Calculated properties

* monoclinic Cu2CdSiSe2S2 [C2]: derived from a search for surface states (r2SCAN) share of the crystal's semilocal gap that the face keeps 100 %
* Ag2BeSiTe4 [I-4]: derived from a search for surface states (r2SCAN+rVV10) share of the crystal's semilocal gap that the face keeps 40 %
* CuN3 [I41/amd]: derived from a search for surface states (r2SCAN+rVV10) share of the crystal's semilocal gap that the face keeps 94 %
* rhombohedral Pb4SnTe5 [R-3m]: derived from a search for surface states (r2SCAN+rVV10) share of the crystal's semilocal gap that the face keeps 100 %
* n = 2 Ruddlesden–Popper Sr3Ti2O7: derived from a search for surface states (r2SCAN) share of the crystal's semilocal gap that the face keeps 98 %
* CaFe2O4-type BaHo2O4: derived from a search for surface states (r2SCAN) (remark: may differ on a face or cut of like energy; 4f levels left out) share of the crystal's semilocal gap that the face keeps 85 %
* monoclinic Sr8PtSi2O14 [C2]: derived from a search for surface states (r2SCAN) (remark: may differ on a face or cut of like energy) share of the crystal's semilocal gap that the face keeps 97 %
* CuAu-I Ga0.5Al0.5As: derived from a search for surface states (r2SCAN+rVV10) (remark: may differ on a face or cut of like energy) share of the crystal's semilocal gap that the face keeps 81 %
* tetragonal ordered Mg0.25Cd0.5Zn0.25Te [I-4]: derived from a search for surface states (r2SCAN) (remark: may differ on a face or cut of like energy) share of the crystal's semilocal gap that the face keeps 100 %
* trigonal Ba3P6O6N8 [P-3]: derived from a search for surface states (r2SCAN) (remark: may differ on a face or cut of like energy) share of the crystal's semilocal gap that the face keeps 71 %
* half-Heusler ThPtSn: derived from a search for surface states (r2SCAN) (remark: may differ on a face or cut of like energy) share of the crystal's semilocal gap that the face keeps 18 %
* tetragonal ZnAl2Se4 [I-4]: derived from a search for surface states (r2SCAN) (remark: may differ on a face or cut of like energy) share of the crystal's semilocal gap that the face keeps 63 %
* tetragonal BaZrN2 [P4/nmm]: derived from a search for surface states (r2SCAN) share of the crystal's semilocal gap that the face keeps 90 %
* diopside (CaMgSi2O6) [C2/c]: derived from a search for surface states (r2SCAN) (remark: may differ on a face or cut of like energy) share of the crystal's semilocal gap that the face keeps 86 %
* orthorhombic LaP3O9 [C2221]: derived from a search for surface states (r2SCAN) share of the crystal's semilocal gap that the face keeps 80 %
* HgCd4S5 [R3m]: derived from a search for surface states (r2SCAN+rVV10) (remark: may differ on a face or cut of like energy) share of the crystal's semilocal gap that the face keeps 100 %
* BaLaCuSe3 [Pnma]: derived from a search for surface states (r2SCAN) (remark: may differ on a face or cut of like energy) share of the crystal's semilocal gap that the face keeps 58 %
* HgZn3Se4 [P-43m]: derived from a search for surface states (r2SCAN+rVV10) (remark: may differ on a face or cut of like energy) share of the crystal's semilocal gap that the face keeps 95 %
* ilmenite CdTiO3: derived from a search for surface states (r2SCAN) (remark: may differ on a face or cut of like energy) share of the crystal's semilocal gap that the face keeps 99 %
* tetragonal BeGeAs2 [I-42d]: derived from a search for surface states (r2SCAN) (remark: may differ on a face or cut of like energy) share of the crystal's semilocal gap that the face keeps 50 %
* GaAlN2 [P3m1]: derived from a search for surface states (r2SCAN) (remark: may differ on a face or cut of like energy) share of the crystal's semilocal gap that the face keeps 77 %
* monoclinic ordered MgGe0.5Si0.5N2 [Pc]: derived from a search for surface states (r2SCAN) (remark: may differ on a face or cut of like energy) share of the crystal's semilocal gap that the face keeps 49 %
* tetragonal BaAg2GeS4 [I-42m]: derived from a search for surface states (r2SCAN) (remark: may differ on a face or cut of like energy) share of the crystal's semilocal gap that the face keeps 100 %
* AgAl3As2Te2 [P-4m2]: derived from a search for surface states (r2SCAN) share of the crystal's semilocal gap that the face keeps 100 %